DFT results

At the r2SCAN level, ScCuSi2 (space group Cmcm, #63) shows a small-sphere absorption in water over the 400–700 nm range of 14 μm²/μm³ and a small-sphere absorption in water over the 700–1350 nm range of 4.3 μm²/μm³.